Simulation summary

r2SCAN meta-GGA predicts that triclinic KSn(SO₄)F (P-1) has a C44 of 14.3 GPa, a C55 of 13.3 GPa, a C66 of 14.1 GPa, a C14 of 3.0 GPa, a C15 of 3.4 GPa and a C16 of 0.4 GPa.

r2SCAN meta-GGA predicts that tetragonal Ca₂PdZn₇ (P-4m2) has a C11 of 81.8 GPa, a C12 of 55.0 GPa, a C13 of 59.5 GPa, a C33 of 106 GPa, a C44 of 25.0 GPa and a C66 of 25.6 GPa.

r2SCAN meta-GGA predicts that orthorhombic RuAl₃ (Cmcm) has a C44 of 58.2 GPa, a C55 of 96.6 GPa and a C66 of 95.3 GPa.

r2SCAN meta-GGA predicts that monoclinic Zr₂CoCu (P2₁/m) has a C46 of -2.5 GPa.

r2SCAN meta-GGA gives tetragonal ordered Ag₃In₀.₅Ga₀.₅ (P4/mmm) a C11 of 110 GPa, a C12 of 80.4 GPa, a C13 of 91.2 GPa, a C33 of 104 GPa, a C44 of 43.8 GPa and a C66 of 30.5 GPa.

r2SCAN meta-GGA predicts that monoclinic FeCo₆ (C2/m) has a C46 of 27.6 GPa.

r2SCAN+rVV10 gives trigonal BiSb₂Te₃ (P-3m1) a C11 of 77.7 GPa, a C12 of 21.1 GPa, a C13 of 21.7 GPa, a C33 of 33.6 GPa, a C44 of 26.3 GPa and a C14 of -14.1 GPa.

r2SCAN meta-GGA predicts that tetragonal Ba₃Rh₄Ge₁₆ (I4/mmm) has a C11 of 124 GPa, a C12 of 71.1 GPa, a C13 of 67.6 GPa, a C33 of 114 GPa, a C44 of 19.2 GPa and a C66 of 39.0 GPa.